Calculated properties

Formula	Space group	Functional	Result
ZnAlSbTe	R3m	PET-OMat-S (machine-learned potential)	volume 30 Å³ per atom
rhombohedral tricalcium silicate	-	PET-OMAD-S+D3(BJ) (machine-learned potential)	lowest optical phonon at the zone centre (negative if imaginary) -47.07 cm⁻¹